Computed values

Q: What does r2SCAN+rVV10 give for a surface Ge atom (bonded to 3 Si, and to Zn of the adsorbate; 0.4 Å below the adsorbate-free surface's top heavy atom) beside reacted ZnEt2 (split into C2H5Zn (on Ge) and C2H5 (on Si)) on clean Si0.5Ge0.5(100)-p(2×2) with buckled dimers (surface coverage 0.82 nm⁻²) (remark: one random arrangement of the alloy; other products may be lower)?
A: The minimum bond distance r_min(Ge–Si) is 2.41 Å, the max. Ge-Si bond distance is 2.45 Å and the length of the Ge-Zn bond to the adsorbed species is 2.36 Å.